Simulation summary

| Formula | Space group | Case | Method | Result |
|---|---|---|---|---|
| CsSbTeO6 | No. 74 | (0 1 1)-oriented surface | r²SCAN | γ_surf 0.95 J m-2 |
| TiSc3N4 | No. 65 | - | r²SCAN | resistivity scaling figure of merit ρ0 × λ 16.1 10⁻¹⁶ Ω m²; best-axis resistivity scaling figure of merit ρ0 × λ 15.5 10⁻¹⁶ Ω m²; highest ρλ among the transport axes 16.9 10⁻¹⁶ Ω m²; current spin polarization P (majority minus minority) 0.00 % |
| Ca3Na2I8 | No. 12 | - | G0W0 with spin-orbit coupling | calculated Eg 5.94 eV |
| BaGdCl5 | C2/c | - | r²SCAN | formation energy -2.76 eV atom⁻¹ |